DFT results

crystal; space group; method; nearest neighbours (Mg–Al) [Å]; nearest neighbours (Ba–Al) [Å]
Ba2Mg12Al7; P-3; r2SCAN; 2.87; 3.57